Calculated properties

Measurements on Mg0.5Zn0.5O (alloy) find a band gap of 4.5 eV (film, metastable solid solution).
Q: What does mBJ give for MgZnO2 (#26)?
A: The calculated VBM–CBM gap is 3.9 eV.

Q: What does rSCAN give for AuSi2N3 (#36) (+2.4% biaxial strain in the (100) plane)?
A: The calculated VBM–CBM gap is 1.9 eV.

Q: What does HSE06 give for an isolated sheet of GeCrTe3 (+3.6% biaxial strain in its plane) (remark: doubtful: the step to a band edge, which was taken from another method's bands, may not hold here)?
A: The calculated VBM–CBM gap is 1.3 eV.

Q: What does PBE give for CdZn5O6 (#8)?
A: The calculated VBM–CBM gap is 0.6 eV.